Computed values

Within HSE, K₂MgZrSeS₃ in Pm (remark: doubtful: it includes the strain energy of another functional's geometry) is found to have an energy relative to the composition-weighted average of K₂MgZrS₄ and K₂MgZrSe₄ in their P2/m forms of 1.143 meV per atom.
Within HSE, K2MgZrSe3S in Pm (remark: doubtful: it includes the strain energy of another functional's geometry) is found to have an energy relative to the composition-weighted average of K₂MgZrS₄ and K₂MgZrSe₄ in their P2/m forms of 0.929 meV per atom.